formula  space group  system  method  enthalpy of formation [eV/atom]
rhombohedral Co3MnVSi  R3m, rhombohedral  -  r²SCAN  -0.29
BaMn2Co4As4  I4/mmm  -  r²SCAN  -0.45
tetragonal Ga2BaTe4  P422, tetragonal  -  r2SCAN+rVV10  -0.93
Pb15Zr16O45(TeO3)  P1  -  r²SCAN  -2.67
monoclinic TiMnN2  P2/c, monoclinic  -  r²SCAN  -1.21
Sr3Ta4O13  P21  -  r2SCAN+rVV10  -3.34
tetragonal Co7CaSi3  I4/mmm, tetragonal  -  r²SCAN  -0.30
orthorhombic PtNiW  Pmmn, orthorhombic  -  r²SCAN  -0.17
Zr4Ta4C7  R3m  no spin  r²SCAN  -0.85
orthorhombic Co2BeO4  Pnma, orthorhombic  NSP calculation  r²SCAN  -1.80
tetragonal Sr12Ge3SiO8  P42/nmc, tetragonal  -  r²SCAN  -2.18
orthorhombic TiHgTeO6  Pna21, orthorhombic  -  r²SCAN  -1.66